DFT results

PET-OMAD-S (machine-learned potential) run on C2 V2 Zr1 (R-3m) finished: volume per atom = 11.5 A^3/atom
DFT (r2SCAN) run on Pd6 Si1 (P4/mmm) finished: volume per atom = 15.1 A^3/atom
DFT-PBEsol run on D023 Pd3In, under biaxial strain of +1% in the (001) plane finished: volume per atom = 15.7 A^3/atom
DFT (r2SCAN) run on Al4 S1 Se1 Si2 (Aem2) finished: formation energy per atom = -0.37 eV per atom
hybrid DFT (HSE06) run on YVO4 (I41/amd) finished: CBM effective mass = 1.08 m₀
DFT (r2SCAN) run on As4 Hg1 Mg1 Pb2 (I-4), under biaxial strain of +1% in the (001) plane finished: energy difference ΔE with respect to the unstrained lattice = 0.965 meV atom⁻¹, average of the two in-plane principal stresses (tension taken as positive) = 0.540 GPa
DFT (r2SCAN) run on Mg1 Se4 Sn2 Sr1 (Cmmm), under biaxial strain of +3% in the (100) plane finished: longest Sn–neighbour distance in the first coordination sphere = 3.069 angstrom, perpendicular strain ε⊥ along the (100) normal = -1.986 %
vdW-DF-C09 run on Mg4 Ni1 Sc5 (P4/mmm), uniaxially strained by +1% along [001] finished: volume per atom = 21.3 A^3/atom
TASK run on B8 BaO, (11-20) plane strained biaxially by -2.4%, remaining dimensions unchanged finished: threshold energy for strong absorption (10 per micrometer) = 5.263 eV, power reflection coefficient at 589 nm = 10.47 %, 589 nm refractive index = 1.957, extinction coefficient k at 589 nm = 0.000, 193 nm refractive index = 2.368, extinction coefficient k at 193 nm = 0.606 [experimental value: unstrained BaO (Fm-3m): refractive index 1.98 (at 589 nm, made by fusion)]
DFT (r2SCAN) run on In5 Lu3 (Cmmm) finished: volume per atom = 24.2 A^3/atom
hybrid DFT (HSE06) run on MnCo4Ge6 (I-42m) finished: volume per atom = 14.3 A^3/atom
r2SCAN+D3(BJ) run on O1-NiO2, uniaxially strained by +1.6% along [1-100] (remark: doubtful) finished: CBM effective mass = 0.84 m₀
DFT-PBEsol run on L12 Fe3Ga, collinear up-up-down state finished: magnetic moment = 0.45 Bohr magnetons per atom
PBEsol+DMFT run on VAu2 (Cmcm), -1% biaxial strain in the (001) plane finished: long-time d-shell moment in the paramagnet (maximum over sites) = 2.188 μB, largest instantaneous d-shell magnetic moment = 2.718 μB
hybrid DFT (HSE06) run on Ni1 O6 S1 Sr1 (P312), under biaxial strain of +1% in the (0001) plane finished: calculated band gap = 2.95 eV
HISS run on Cu1 F1 O1 (C2/m), at the lattice parameters of AgOF finished: maximum spin magnetic moment on a single atom = 0.472 μB
DFT (r2SCAN) run on As1 Ga1 In4 P4 (R3m) finished: CBM effective mass = 0.08 m₀
hybrid DFT (HSE06) run on Mg2Hg2SeTe3 (R3m) finished: calculated minimum direct band gap = 0.406 eV
r2SCAN+D3(BJ) run on C1 O1 S1 (R3m), at a pressure of 3 GPa finished: lowest zone-centre optic mode frequency (negative when imaginary) = 157.4 cm⁻¹
SevenNet-l3i5 (machine-learned potential) run on Ca1 O6 Pb1 Sn2 (P4/mmm) finished: single-crystal elastic constant C44 = 65.22 GPa, ν_VRH = 0.273, polycrystalline longitudinal sound velocity = 5.960 km s⁻¹, transverse sound velocity vt of the polycrystalline aggregate = 3.330 km s⁻¹, elastic Debye temperature θD = 460.8 K
DFT (r2SCAN) run on KBe4As3 (P4/mmm) finished: hole conductivity effective mass (directional harmonic mean) = 0.285 m₀
DFT (r2SCAN) run on K2MoOCl5 (I4mm) finished: magnetic moment = 0.11 Bohr magnetons per atom
DFT (LDA) run on Ru3 Ti5 (P4/mmm), under biaxial strain of +2.4% in the (100) plane finished: density of electronic states g(E) within roughly 0.2 eV on either side of the Fermi level = 0.778 states/eV per atom
hybrid DFT (HSE06) run on Ba1 Ge1 O6 Os1 (P312), sheared by +2.4% between the [1-100] and [11-20] axes finished: calculated minimum direct band gap = 1.572 eV, energy difference ΔE with respect to the unstrained lattice = 1.815 meV atom⁻¹, τ = 1.464 GPa
HSE12 run on Se1 Sn2 Te1, freestanding sheet finished: calculated minimum direct band gap = 0.966 eV
BEEF-vdW run on Ge2 Pb1 Pt2 (P63/mmc) finished: density of electronic states g(E) within roughly 0.2 eV on either side of the Fermi level = 0.390 states/eV per atom
AM05 run on Ca3 O1 Zn1 (Pm-3m) finished: density of electronic states g(E) within roughly 0.2 eV on either side of the Fermi level = 0.651 states/eV per atom, Voigt–Reuss–Hill shear modulus = 37.59 GPa, Hill-averaged Young's modulus = 91.51 GPa, single-crystal elastic constant C11 = 90.49 GPa, single-crystal elastic constant C12 = 35.67 GPa, single-crystal elastic constant C44 = 46.44 GPa
PET-OMat-S (machine-learned potential) run on Al1 Cr1 Fe2 (P4/mmm) finished: volume per atom = 11.3 A^3/atom
hybrid DFT (HSE06) run on Ga1 Na1 S2 (I-42d) finished: CBM effective mass = 0.29 m₀
DFT-PBEsol run on Mn3 Mo1 O6 (R-3) finished: 193 nm refractive index = 1.789
hybrid DFT (HSE06) run on Cs4CdSc2Cl12 (R-3m), +2.25% shear strain between [11-20] and [1-100] finished: calculated band gap = 5.00 eV
hybrid DFT (HSE06) run on Ba1 Ca1 Cu1 Ge3 Zn4 (P-4m2), (001) plane strained biaxially by +3%, remaining dimensions unchanged finished: calculated band gap = 0.00 eV